Ca<sub>7</sub>HgSi<sub>8</sub>Te<sub>8</sub>O<sub>48</sub> in P312 by r²SCANh → theoretical band gap E<sub>g</sub> 4.66 eV
RbPbAsO4 in Pnma by r²SCAN → theoretical band gap E<sub>g</sub> 4.11 eV
kesterite-type Ag2GeS4Zn by HSE06 → theoretical band gap E<sub>g</sub> 2.15 eV; vs experiment: Ag2GeS4Zn (phase not stated): band gap 2.5 eV (powder)
MgCdGe<sub>2</sub>As<sub>4</sub> in I-4 by HSEsol → theoretical band gap E<sub>g</sub> 1.12 eV